Calculated properties

Compound & Symmetry & Case & Theory & Remark & Result \\
\hline
cubic potassium tetrahydroborate & F-43m, No. 216 & +1% [110] uniaxial strain & r2SCAN & - & hole mass (harmonic mean over directions) 1.579 m_e; energy relative to the unstrained cell 0.044 meV/atom; uniaxial stress, positive in tension 0.239 GPa \\
TiSi2O6 & C222 & - & PBE & - & hole mass (harmonic mean over directions) 2.020 m_e \\
trigonal indium(III) phosphate & P3$_{1}$21, No. 152 & +3% shear, axes [1-100] and [11-20] & r²SCAN+rVV10 & doubtful & hole mass (harmonic mean over directions) 3.562 m_e \\
TiNiSi & F-43m & - & PBE & - & hole mass (harmonic mean over directions) 1.121 m_e; shear modulus (Hill average) 93.70 GPa; Young's modulus (Hill average) 235.0 GPa; elastic constant C11 267.0 GPa; elastic constant C12 105.1 GPa \\
rhombohedral Ca$_{3}$SbPO$_{8}$ & R3m, No. 160 & - & PBEsol & doubtful & hole mass (harmonic mean over directions) 3.155 m_e \\
tetragonal Na$_{4}$SrTe$_{2}$F$_{2}$ & P4/mmm, No. 123 & - & r²SCAN+D3(BJ) & - & hole mass (harmonic mean over directions) 1.013 m_e \\
NaReO4 & I41/a & - & LAK & - & hole mass (harmonic mean over directions) 2.944 m_e \\
monoclinic Sc$_{2}$AlGaO$_{6}$ & Cm, No. 8 & at a pressure of 12 GPa & PBEsol & doubtful & hole mass (harmonic mean over directions) 1.378 m_e \\
tetragonal Sc$_{3}$InAlN$_{5}$ & I4mm, No. 107 & ε$_{biax}$ = +3% in the (110) plane, all other strains zero & PBEsol & - & hole mass (harmonic mean over directions) 0.336 m_e; energy relative to the unstrained cell 26.12 meV/atom; mean in-plane stress, positive in tension 11.80 GPa \\
tetragonal CsInTi$_{2}$O$_{6}$ & I-42m, No. 121 & at a pressure of 4 GPa & PBE & doubtful & hole mass (harmonic mean over directions) 5.234 m_e \\
monoclinic FePb$_{2}$TaO$_{6}$ & C2/m, No. 12 & - & PBE & doubtful & hole mass (harmonic mean over directions) 0.800 m_e \\
hexagonal In$_{2}$SeS & P-6m2, No. 187 & - & LDA & - & hole mass (harmonic mean over directions) 0.119 m_e \\